Calculated properties

YGa2AlN4 (#6); DFT (PBEsol); min. optical phonon freq. at Γ (imag. as negative) 117.4 cm-1; relative permittivity ε_r (electronic contribution, averaged over directions) 6.260; long-wavelength refractive index n_∞ averaged over polarisation directions 2.502
Zn4SSeTe2 (Cm); r2SCAN meta-GGA; min. optical phonon freq. at Γ (imag. as negative) 50.63 cm-1
V4RhAu3 (I4/mmm), on the lattice of Ta4RhAu3; DFT (PBEsol); min. optical phonon freq. at Γ (imag. as negative) -41.42 cm-1
Mg2H2O3 (#164); r²SCAN+D3(BJ); min. optical phonon freq. at Γ (imag. as negative) 153.1 cm-1
Nb4CuGa (I422); r2SCAN meta-GGA; min. optical phonon freq. at Γ (imag. as negative) 106.7 cm-1
BaTl2Te4 (#66); PET-OMAD-S (machine-learned potential); min. optical phonon freq. at Γ (imag. as negative) 14.42 cm-1
YNiHgSn2 (I-4m2); r2SCAN meta-GGA; min. optical phonon freq. at Γ (imag. as negative) -47.59 cm-1
LaNb2Ru3 (#123), (100) in-plane biaxial strain of +2.4%, no out-of-plane cell relaxation; DFT (PBEsol); min. optical phonon freq. at Γ (imag. as negative) 53.43 cm-1